First-principles data

harmonic transition-state theory on rev-vdW-DF2 gives the decomposition of surface-bound RuHOF3 to surface-bound RuOF3 and hydrogen adatom on Ru(0001) (remark: this method missed its lab check on barriers; further bonds break past the saddle) a log10 of the forward rate coefficient in s⁻¹ at 200 °C of 9.5, a log10 of the forward rate coefficient in s⁻¹ at 300 °C of 10.2, a log10 of the forward rate coefficient in s⁻¹ at 400 °C of 10.8 and a log10 of the site-normalized backward rate constant in s⁻¹ at unit coverages, 300 °C of 6.3. harmonic transition-state theory on r2SCAN+rVV10//rev-vdW-DF2 gives the reaction MoCp2* + O* → Mo(Cp)* + cyclo[CH(O)CHCHCHCH]* on Mo(110) (remark: the same calculation in rev-vdW-DF2 missed its lab check on barriers; only an estimate, as no saddle converged) a log₁₀(k_1/s⁻¹), forward step, per site with θ = 1 for each adsorbed reactant, T = 200 °C of -10.6, a log₁₀(k_1/s⁻¹), forward step, per site with θ = 1 for each adsorbed reactant, T = 300 °C of -6.4, a log₁₀(k_1/s⁻¹), forward step, per site with θ = 1 for each adsorbed reactant, T = 400 °C of -3.5 and a log10 of the site-normalized backward rate constant in s⁻¹ at unit coverages, 300 °C of 8.7.